Q: What does HSE give for Be on C's site next to a vacancy of C in C (Fd-3m) (charge -3, spin 1/2, about Cs symmetry, nucleus: C with 3 C at 1.49 to 1.52 Å, 2.68 Å from the atom with the most spin)?
A: The carbon-13 contact hyperfine coupling is -9.45 MHz, the dipolar ¹³C hyperfine coupling constant T (A∥ = a_iso + 2T) is -0.45 MHz, the spin density integrated over the atom's Voronoi cell is 0.001 electrons, the site-projected net spin of s character (PAW sphere) is -0.001 electrons and the PAW-sphere p spin population of the atom is -0.002 electrons.

Task: estimate the PBEsol on HSE06 geometries result for the complex formed by a S substitutional on C and interstitial F in 4H-silicon carbide (P63mc) (4H polytype, charge 0, spin 1/2, on the hexagonal site of C, about Cs symmetry, nucleus: C with 4 Si at 1.84 to 1.88 Å, 1.84 Å from the atom with the most spin) (remark: probably depends on the cell's size; a mean over unlike nuclei or directions).
Answer: carbon-13 contact hyperfine coupling 40.8 MHz, dipolar ¹³C hyperfine coupling constant T (A∥ = a_iso + 2T) 0.56 MHz and spin density integrated over the atom's Voronoi cell 0.024 electrons